| Compound | Symmetry | Method | Remark | Result |
|---|---|---|---|---|
| Al6IrO12 | R-3 | HSE | - | theoretical minimum direct energy gap 1.78 eV |
| Ce4N3F | Cmmm | r²SCAN | - | G 71 GPa; elastic modulus (E) 173 GPa |
| GaGeO3 | P-31m | HSE | - | phonon thermal conductivity along a at 300 K from the BTE with HSE06 force constants 43.95 W/mK; lattice contribution to the thermal conductivity along b at 300 K (Boltzmann transport, HSE06 hybrid functional) 43.95 W/mK; c-axis κl at T = 300 K obtained by solving the BTE at the HSE06 level 23.43 W/mK; mean free path above which phonons carry half of the heat at 300 K (Boltzmann transport, HSE06) 276.0 nm; average lattice thermal conductivity without isotope scattering at 300 K from the Boltzmann transport equation using HSE06 38.01 W/mK; four-phonon scattering fraction for heat-carrying phonons at 300 K (BTE, HSE06) 3.7 % |
| BaZnTe2O7 | Ama2 | DD-RSH-CAM with spin-orbit coupling | - | theoretical excess of the smallest direct bandgap over the fundamental bandgap at the DD-RSH-CAM level 0.02 eV |
| Ba3Lu2In2O9 | R32 | r²SCAN, of the electrons alone, at long wavelengths | - | refractive index anisotropy (Δn) 0.039; index of refraction 2.051 |
| LaNdSe3 | Pnma | r²SCAN+rVV10 | 4f moments left out | magnetic moment 0.00 μ_B/atom |
| Sr3(BO3)P | P6_3/mmc | Boltzmann equation in r²SCAN+rVV10 | - | fractional contribution of intermode tunnelling to κph at T = 300 K from the phonon Boltzmann equation in r2SCAN 5.21 %; anisotropy factor κ_lat(max)/κ_lat(min) at T = 300 K from the BTE with the r2SCAN meta-GGA 1.09; worst-direction phonon thermal conductivity kph at 300 K (Boltzmann transport, r2SCAN) 3.18 W/mK; mean ratio of phonon line width to phonon frequency at 300 K (DFT-BTE, r2SCAN) 2.00 %; average lattice thermal conductivity at 300 K (r2SCAN+rVV10) 3.38 W/mK |
| CuAl5Te8 | P-42m | r²SCAN+rVV10 | - | highest principal lattice thermal conductivity (LTC) at 300 K from an r2SCAN phonon BTE calculation 5.86 W/mK |
| Sr3V3Sb2O14 | P-1 | r²SCAN | - | density ρ 4.53 g/cm3; energy relative to competing phases 56 meV per atom; cohesion energy 5.50 eV/atom |
| SnVO4 | Cmmm | HSE | - | theoretical bandgap 2.76 eV |
| Ta6C3N | R3 | r²SCAN, with independent particles | - | k_film(248 nm) 2.16; thin-film refractive index (n) at λ = 248 nm 2.36 |
| titanite-type CaAlTaO5 | - | r²SCAN | - | compression modulus 121 GPa |